Calculated properties

Formula & Space group & System & Method & Remark & Result \\
\hline
hexagonal Ge3 Pr3 Sm2 & P63/mcm & (0001)-oriented surface & DFT (r2SCAN) & - & γ_surf 0.95 J/m^2 \\
Li3PSe4 & Pmn21 & (230) surface & DFT (r2SCAN) & - & γ_surf 0.24 J/m^2 \\
Zn16PdSn15O48 & R3 & - & r²SCANh & - & mean atomic volume 11.1 Å³ per atom \\
orthorhombic H2SiCO & Cmc21 & gap: G0W0, wavelength: 193, thickness: 500 & r²SCAN+rVV10 with independent particles and G0W0's gap & - & spread in the absorption edge across light polarizations 1.74 eV; optical absorption coefficient α at 193 nm 0.00 per μm; maximum theoretical power conversion efficiency (PCE) of a solar absorber layer 500 nm thick 0.0 %; high-frequency dielectric constant ε∞ in the independent-particle approximation 2.68; Abbe number 72.5 \\
tetragonal Cu1 N2 O6 & I41/a & (110)-oriented surface & r²SCAN+U & - & γ_surf 0.05 J/m^2 \\
SrMgTaN3 & Cmcm & - & DFT (r2SCAN) & - & mean atomic volume 14.0 Å³ per atom \\
rhombohedral C3 In2 N6 & R-3c & Ag at an interstitial site & DFT (r2SCAN) & may include the filling of a band & binding energy for single-Ag insertion -2.08 eV \\
Ba3V6O17(O2) & P1 & - & DFT (r2SCAN) & - & elastic shear modulus 20 GPa; elastic modulus 52 GPa \\
monoclinic Pd3 Pt1 Sb4 & P2/m & - & OFR2 & - & mean atomic volume 20.3 Å³ per atom \\
Ba2SrCaCl8 & I4/mmm & - & DFT (r2SCAN) & - & ρ_calc 3.18 g cm⁻³; formation energy with respect to competing phases 32 meV/atom; atomisation energy per atom 4.35 eV/atom \\
hexagonal Ga1 N3 Ti4 & P63/mmc & - & DFT (r2SCAN) & - & compression modulus 217 GPa \\
cubic Al12 In4 Mg13 & I-43m & - & DFT (r2SCAN) & - & mean atomic volume 20.2 Å³ per atom \\
NpAl3 & Pm-3m & - & DFT (r2SCAN) & - & rms group velocity of electrons at the Fermi energy 4.49 10⁵ m/s; plasma frequency along the a axis 3.63 eV; plasma frequency along the b axis 3.63 eV; Drude plasma frequency for E ∥ c 3.63 eV \\
triclinic Cu2 O10 Se3 & P1 & - & r²SCAN+U+rVV10 & - & magnetic moment 0.00 Bohr magnetons per atom \\
orthorhombic As1 Si1 Ta1 & Pnma & (101)-oriented surface & DFT (r2SCAN) & - & work function Φ 4.39 eV \\
hexagonal K1 Te3 W3 & P63/m & - & r²SCAN+rVV10 & - & magnetic moment 0.00 Bohr magnetons per atom \\
rhombohedral Ag3 Al1 S6 Sb2 & R-3 & (10-11)-oriented surface & r²SCAN+rVV10 & may be polar & γ_surf 0.68 J/m^2 \\
trigonal O2 Sr1 & P3121 & (10-12)-oriented surface & DFT (r2SCAN) & perhaps lowered by a distortion & γ_surf 0.47 J/m^2 \\
monoclinic Na1 Se2 Si1 & P2/c & (100)-oriented surface & DFT (r2SCAN) & - & ionization potential 4.26 eV \\
trigonal ordered Hf0.5Zr1.5N & P-3m1 & - & DFT (r2SCAN) & - & mean atomic volume 16.1 Å³ per atom \\
orthorhombic Cd2 F2 In5 O10 Sc1 & I212121 & - & r²SCAN+rVV10 & - & mean atomic volume 13.2 Å³ per atom \\
MgSc4Al6O16 & C2 & - & hybrid DFT (HSE06) & - & calculated smallest direct band-gap energy Eg,dir 5.47 eV \\
monoclinic As1 Sb3 Sn2 Zn2 & C2 & (100)-oriented surface & DFT (r2SCAN) & on (100), next to Sb and Sn & activation barrier Ea for dissociative adsorption of H2(g) calculated with the r2SCAN functional 0.89 eV; DFT-r2SCAN energy of side-by-side H2 dissociation products 0.62 eV; r2SCAN saddle-point energy for H2 dissociation 0.89 eV \\
orthorhombic Cd1 Ir3 Sn4 & Pmn21 & - & DFT (LDA) & - & ρ_calc 12.11 g cm⁻³; formation energy with respect to competing phases 89 meV/atom; D(EF) 0.45 per eV per atom \\
Ra3Mo2O9 & R-3m & - & r²SCAN+U & - & magnetic moment 0.00 Bohr magnetons per atom \\
LiTlMg2Zn4S8 & P-42m & - & r²SCAN+rVV10 & - & ρ_calc 3.85 g cm⁻³; formation energy with respect to competing phases 26 meV/atom; atomisation energy per atom 3.51 eV/atom \\
trigonal Al7 Na9 O14 & P-3m1 & - & DFT (r2SCAN) & - & magnetic moment 0.00 Bohr magnetons per atom \\
La2Zr3Ru2SnTe & P4/nmm & - & DFT (r2SCAN) & the magnetic order is undecided & largest local moment 0.26 Bohr magnetons; saturation magnetic polarisation Js 0.00 T; absolute value of the spin polarization at EF 0.00 %; magnetic energy difference ΔE = E_other − EFM (lowest-energy other order) -4 meV per magnetic atom \\
tetragonal Pt4 Si1 & P4/nmm & - & DFT (r2SCAN) & - & ρ_calc 17.44 g cm⁻³; formation energy with respect to competing phases 4 meV/atom; atomisation energy per atom 5.94 eV/atom; D(EF) 0.45 per eV per atom \\
monoclinic Po1 S6 Se5 W6 & C2/m & - & r²SCAN+D4 & - & ρ_calc 8.70 g cm⁻³ \\
monoclinic B2 Be2 O5 & C2/c & - & DFT (r2SCAN) & - & ρ_calc 2.34 g cm⁻³; formation energy with respect to competing phases 66 meV/atom; atomisation energy per atom 6.50 eV/atom \\
triclinic Co2 Cs3 N4 Nb1 & P-1 & - & DFT (r2SCAN) & - & heat of formation -0.39 eV/atom \\